Ga4AsSb3 (Amm2)
functional: PET-OMAD-S (machine-learned potential)
average volume per atom: 27.0 Å^3/atom

AlNbO4 (aluminum orthoniobate) (Imm2), +2% biaxial strain in the (001) plane
functional: PET-MAD-S 1.6 (machine-learned potential)
strain energy per atom: 4.555 meV atom⁻¹
avg. in-plane stress (+ = tension): 2.182 GPa